Within DFT (r2SCAN), CoAl3O6 in R3 is found to have a compression modulus of 259 GPa.
La2Rh3Si in R-3m (without spin polarization) was studied in DFT (r2SCAN), where its E_form equals -0.92 eV atom⁻¹.
FeNbO4 in I41md was studied in DFT (r2SCAN), where its max. AM spin splitting equals 0.82 eV, its average altermagnetic spin splitting equals 0.154 eV and its energy of the lowest non-altermagnetic order relative to the lowest altermagnetic order equals 39.4 meV per magnetic atom.
CsTiBr3 in Cmcm was studied in r2SCAN+rVV10, where its maximum local magnetic moment equals 1.45 μ_B, its μ_0M equals 0.00 T and its energy by which FM order is favored over the best competing order equals -113 meV per magnetic atom.
Within HSEsol, Cs2AgTaS4 in Fddd is found to have an E_form of -1.18 eV atom⁻¹.
K2B2S3O13 in P1 was studied in DFT (r2SCAN), where its ρ equals 2.16 g cm⁻³, its decomposition energy ΔE_d (compound minus competing phases) equals 27 meV/atom and its atomization energy per atom equals 4.87 eV atom⁻¹.
Within DFT (r2SCAN), CaGd2O4 in Fd-3m is found to have a mean atomic volume of 16.5 Å³ per atom.
Fe3O4 in Imma (transition: Curie) was studied in r2SCAN+U linear response, Monte Carlo, where its Curie point from linear-response theory equals 662 K. In experiments on Fe3O4 (magnetite, Fd-3m), the Curie temperature is 585 °C (approximate).
SrBiO2Cl in Cmmm was studied in r2SCAN+rVV10, where its ρ equals 6.05 g cm⁻³, its decomposition energy ΔE_d (compound minus competing phases) equals 34 meV/atom and its atomization energy per atom equals 4.56 eV atom⁻¹.
Within r2SCAN+rVV10, TlLuS2 in P63/mmc is found to have a ρ of 7.51 g cm⁻³ and an atomization energy per atom of 4.96 eV atom⁻¹.
Rb2Li2SnO4 in C2/m was studied in hybrid DFT (HSE06), where its calculated minimum direct band gap equals 4.61 eV and its ρ equals 4.98 g cm⁻³.
K2TcCl6 in P21/c was studied in r2SCAN+rVV10, where its mean atomic volume equals 25.5 Å³ per atom.